First-principles data

Q: What does HSE06 hybrid DFT give for substitutional Al on the Si site next to substitutional B on the Si site in 3C-SiC in F-43m, #216 (3C stacking, Q = -1 e, electron spin 1/2, symmetry ≈ Cs)?
A: The spin population summed over all Al atoms is 0.06 electrons, the spin population summed over all B atoms is 0.01 electrons, the spin population summed over all C atoms is 0.89 electrons and the spin population summed over all Si atoms is 0.04 electrons.